Formula; System; Functional; Mean nearest-neighbor separation [Å]; out-of-plane distance between the outermost atoms [Å]; Nearest-neighbor distance between a substituted site and the rest of the film [Å]
MgSc2Al; (110) film, about 7 Å thick, with Zn for the outermost Mg; PBEsol; 2.889; 4.794; 2.812